According to PBEsol, Pb2ZrTiO6 (space group P4mm) (+0.8% uniaxial strain along [100]) has a volume of 13.6 Å³ per atom.
According to PET-OMat-S (machine-learned potential), WRu4Ir (space group Amm2) (-1.2% uniaxial strain along [100]) has a volume of 14.2 Å³ per atom.